Simulation summary

r2SCAN gives cubic CuGePdRu [F-43m] a N(EF) of 0.42 per eV per atom.
r2SCAN predicts that orthorhombic FeNi2Rh3 [Cmmm] has a N(EF) of 0.83 per eV per atom.